Computed values

formula & symmetry & system & theory & remark & result \\
\hline
GeSiCSn & P3m1 & +2.4% biaxial strain in the (0001) plane & r²SCAN & - & energy relative to the unstrained structure 15.66 meV per atom; average in-plane normal stress (+ tensile, − compressive) 5.351 GPa \\
AsBaNi$_{2}$P & P4mm, tetragonal & - & PBE & - & density of states within about 0.2 eV of the Fermi energy 0.788 states/eV per atom; spin polarisation in the vicinity of the Fermi level -44.55 %; maximum spin magnetic moment on a single atom 0.218 μB \\
Pd5Al3 & Pbam & +1.5% biaxial strain in the (010) plane & PBEsol & - & d$_{max}$ from Pd to its first coordination shell 2.976 Å; ε$_{⊥}$ (normal to the (010) plane) -1.442 % \\
Cu$_{2}$S$_{2}$Se$_{2}$W & - & isolated sheet, isotropic in-plane strain of -0.8% & LDA & doubtful & CBM depth below vacuum 4.38 eV \\
WTe$_{2}$ (tungsten ditelluride) & - & isolated sheet & optB86b-vdW & - & theoretical band-gap energy 1.13 eV \\
GaMg$_{3}$N & Pm$\bar{3}$m, cubic & - & PET-MAD-S 1.6 (machine-learned potential) & - & G$_{Hill}$ 49.20 GPa; isotropic Young's modulus in the Voigt–Reuss–Hill (VRH) scheme 120.6 GPa; elastic tensor component C$_{11}$ 115.9 GPa; elastic tensor component C$_{12}$ 51.98 GPa; elastic tensor component C$_{44}$ 65.72 GPa; ν$_{H}$ 0.226 \\
B$_{2}$CoFe & Pmn2$_{1}$, orthorhombic & biaxially strained by -0.5% in the (010) plane & SevenNet-0 (machine-learned potential) & - & energy relative to the unstrained structure 0.423 meV per atom; average in-plane normal stress (+ tensile, − compressive) -1.734 GPa \\
Ge$_{2}$MnNi$_{2}$ & Cmcm, orthorhombic & [010], [100] shear strain component = +5.4% & PBE & - & density of states within about 0.2 eV of the Fermi energy 0.447 states/eV per atom; spin polarisation in the vicinity of the Fermi level 3.56 %; maximum spin magnetic moment on a single atom 3.465 μB; energy relative to the unstrained structure 6.266 meV per atom; τ 2.636 GPa \\
FeSe$_{4}$Ta & - & isolated sheet, uniaxially strained by +1.2% along a shortest lattice vector & PBE & - & length of lattice vector a 3.465 Å; unit cell dimension b 5.643 Å; average nearest-neighbor distance 2.457 Å; vertical distance between the top and bottom atoms 3.348 Å; shortest Fe nearest-neighbour distance 2.430 Å; d$_{max}$ from Fe to its first coordination shell 2.448 Å \\
mercury telluride-II & - & - & PBEsol & doubtful & density of states within about 0.2 eV of the Fermi energy 0.502 states/eV per atom \\
BaO$_{2}$RuS & P4/mmm, tetragonal & - & PBE & doubtful & magnetic moment per atom 0.42 μ_B/atom \\
AlInN$_{2}$ & R3m, rhombohedral & biaxially strained by +2% in the (0001) plane & PBE & - & average volume per atom 13.6 A^3/atom \\
MgTe (magnesium telluride) & F$\bar{4}$3m, cubic & - & r²SCAN & - & directionally averaged hole effective mass (harmonic mean) 0.465 mₑ \\
Al$_{2}$GaInN$_{4}$ & Pm, monoclinic & - & PBEsol & - & length of lattice vector a 5.241 Å; unit cell dimension b 3.220 Å; c-axis length 5.610 Å; density ρ 5.165 g/cm^3; average nearest-neighbor distance 1.923 Å; conventional-cell β 90.35 deg \\
CaAl2ZrO6 & R32 & - & vdW-DF-C09 & - & directionally averaged hole effective mass (harmonic mean) 0.979 mₑ \\
HgSe$_{2}$Te$_{2}$Zn$_{3}$ & P3m1, trigonal & biaxially strained by +1.5% in the (0001) plane & PBE & - & ε$_{⊥}$ (normal to the (0001) plane) -0.915 % \\
Ti2CoCu & P4/mmm & -0.5% biaxial strain in the (100) plane & PBEsol & doubtful & maximum spin magnetic moment on a single atom 0.385 μB \\
Al$_{2}$O$_{7}$Zr$_{2}$ & C2/m, monoclinic & - & PBEsol & - & formation enthalpy -3.11 eV atom⁻¹ \\
CuAu-ordered copper indium diselenide & - & +1% [001] uniaxial strain & PBE & - & wavenumber of the lowest-lying optical phonon at the Brillouin zone centre (negative if imaginary) 52.76 1/cm \\
Ge$_{3}$S$_{5}$Sn$_{2}$ & C2/m, monoclinic & - & PBE & - & density ρ 4.629 g/cm^3; average nearest-neighbor distance 2.676 Å; length of lattice vector a 13.27 Å; unit cell dimension b 3.952 Å; c-axis length 9.652 Å; conventional-cell β 119.3 deg \\
BaO$_{9}$Sr$_{2}$Ti$_{3}$ & P4/mmm, tetragonal & +3% strain along the [110] axis, no transverse cell relaxation & PET-OMat-S (machine-learned potential) & - & energy relative to the unstrained structure 10.26 meV per atom; uniaxial stress σ (positive in tension) 8.512 GPa \\
Al$_{3}$As$_{2}$P & Imm2, orthorhombic & -2% [010] uniaxial strain & PBEsol+SOC & - & conduction-band effective mass 0.31 mₑ \\
Ba2SbF & P4/mmm & - & PBEsol & - & length of lattice vector a 5.438 Å; c-axis length 4.549 Å; density ρ 5.128 g/cm^3; average nearest-neighbor distance 2.925 Å \\
AlInNSb & Pmm2, orthorhombic & - & PBEsol & - & average volume per atom 20.4 A^3/atom \\